formula; symmetry; functional; remark; computed difference between the direct and fundamental G0W0 band gaps without excitonic effects [eV]
monoclinic Nd(OH)₂F; P2₁/m; G0W0@r2SCAN; 4f levels left out; 0.00